Computed values

| Crystal | Symmetry | System | Method | Remark | Result |
|---|---|---|---|---|---|
| Si2Zr | Cmcm | vacancy-mediated sodium diffusion, Si-site substitution with a V_Si partner, c < a < b setting | r²SCAN | not checked against measurements; activation energies built on it missed their lab check | migration barrier E_m (∥ [100]) 1.15 eV; upper limit of the migration energy within the (010) plane 1.18 eV; E_m (3D), upper bound 2.01 eV; energy of the highest solute–vacancy exchange transition state above the lowest-energy solute–vacancy pair 1.15 eV |
| Zr | P63/mmc | vacancy-mediated hafnium diffusion, on the Zr sublattice, in a pair with one Zr vacancy | r²SCAN | not checked against measurements | migration energy in the (001) plane 0.95 eV; E_m (3D), upper bound 1.05 eV; energy of the highest solute–vacancy exchange transition state above the lowest-energy solute–vacancy pair 0.95 eV; solute–vacancy binding energy (positive = attractive) 0.01 eV |
| TiSi | Pnma | Ru migration by the interstitial mechanism, axes b < c < a | r²SCAN | not checked against measurements | migration barrier E_m (∥ [010]) 1.24 eV; migration barrier in all three dimensions 1.63 eV; highest saddle-point energy along the Ru diffusion path relative to bulk Ru 4.66 eV |
| CMo2 | Pbcn | interstitial rhodium (Rh_{i}) diffusion, setting with a shortest and b longest | PBEsol on r2SCAN geometries | not checked against measurements | migration barrier E_m (∥ [001]) 1.09 eV; migration barrier in all three dimensions 1.68 eV; highest saddle-point energy along the Rh diffusion path relative to bulk Rh 6.09 eV |